Computed values

| Crystal | Space group | System | Functional | Remark | Result |
|---|---|---|---|---|---|
| Sr3Pt3Zn2 | Cmcm | - | DFT (r2SCAN) | - | shear modulus 28 GPa; elastic modulus 74 GPa |
| Zr6MnTe2 (zirconium manganese telluride) | P-62m | - | DFT (r2SCAN) | - | maximum atomic magnetic moment μ_max 2.75 μ_B; μ_0M_s 0.14 T; absolute spin polarisation at the Fermi level 10 %; energy by which FM order is favored over the best competing order 25 meV per magnetic atom |
| LaMg5Pd2 intermetallic | Immm | - | DFT (r2SCAN) | - | ρ 4.45 g/cm^3; energy relative to competing phases 23 meV/atom; cohesion energy 3.04 eV per atom; density of states at the Fermi level 0.57 per eV per atom |
| chalcopyrite MgSiP2 | - | (102) face | DFT (r2SCAN) | - | r2SCAN-calculated energy of nondissociative adsorption of H2 -0.13 eV |
| La2Mg7 intermetallic | P-3m1 | - | r2SCAN+rVV10 | 37% if the elements aren't told apart | relative area of the most exposed facet family in the Wulff construction 22 % |
| Co(C5H3ON4)(N3)·H2O | P2_1/c | - | r2SCAN+rVV10 | - | bulk modulus B_0 25 GPa |
| ThCr2Si2C | P4/mmm | - | DFT (r2SCAN) | - | formation energy -0.45 eV per atom |
| Er4CuS3 | Pm-3m | neutral Cu vacancy | DFT (r2SCAN) | 4f moments left out | change in total cell magnetization due to one vacancy 0.00 μ_B |